Within r2SCAN, a (1 0 0)-oriented Fe3S surface [I-4, #82] (Fe-terminated, with S, Fe, Fe and Fe beneath) is found to have a work function Φ of 4.15 eV.
An antimony dopant on a tin site (Sb_{Sn}) in Ag2Se2SnTe [Cmc21, #36] (under the most favorable growth conditions for the defect) was studied in r²SCAN+rVV10 with HSE06 band edges, where its defect formation energy of the +1 charge state for E_F at the valence band edge equals 0.28 eV, its defect formation energy of the 0 charge state for E_F at the valence band edge equals 0.61 eV and its defect formation energy of the -1 charge state for E_F at the valence band edge equals 1.06 eV.